Within LAK, Pt2Si (space group P63/mmc) (at 3 GPa) is found to have a density of states within about 0.2 eV of the Fermi level of 0.399 states/eV per atom.

HfTaNb2Si4 (space group Pmmm) (at 20 GPa) was studied in r²SCAN, where its density of states within about 0.2 eV of the Fermi level equals 0.409 states/eV per atom.

Within r²SCAN, W2SnS6 (space group P3m1) is found to have a density of states within about 0.2 eV of the Fermi level of 0.037 states/eV per atom.

Within r²SCAN, NiSi₂ (space group Fm3̄m) (-3% uniaxial strain along [110]) is found to have a density of states within about 0.2 eV of the Fermi level of 0.272 states/eV per atom and a mean Fermi velocity of 6.510 10⁵ m/s.

HfMo₂ (space group Fd3̄m) (+1% uniaxial strain along [110], other dimensions held) was studied in GGA-PBEsol, where its density of states within about 0.2 eV of the Fermi level equals 0.523 states/eV per atom, its energy relative to the unstrained cell equals 1.552 meV/atom and its uniaxial stress, positive in tension equals 3.065 GPa.

Within GGA-PBE, B2 GdRh (at 4 GPa) (remark: doubtful) is found to have a density of states within about 0.2 eV of the Fermi level of 0.615 states/eV per atom and a mean Fermi velocity of 4.346 10⁵ m/s.

ordered W₀.₅Mo₀.₅ (space group Cmme) was studied in GGA-PBEsol, where its density of states within about 0.2 eV of the Fermi level equals 0.554 states/eV per atom and its mean Fermi velocity equals 7.214 10⁵ m/s.

Within r²SCAN, InBAsSb (space group Pm) is found to have a density of states within about 0.2 eV of the Fermi level of 0.289 states/eV per atom.

Within optB88-vdW, Ta₂Mo (space group P3̄m1) is found to have a density of states within about 0.2 eV of the Fermi level of 0.924 states/eV per atom and a mean Fermi velocity of 4.678 10⁵ m/s.

Sc2In (space group P63/mmc) was studied in GGA-PBEsol, where its density of states within about 0.2 eV of the Fermi level equals 1.356 states/eV per atom.

rock salt ZrN (space group Fm3̄m) (-2.4% uniaxial strain along [110]) was studied in LDA, where its density of states within about 0.2 eV of the Fermi level equals 0.317 states/eV per atom and its mean Fermi velocity equals 10.31 10⁵ m/s.

Within LDA, GeGa₂Te₄ (space group R3̄m) (on the lattice of GeIn2Te4) is found to have a density of states within about 0.2 eV of the Fermi level of 0.621 states/eV per atom.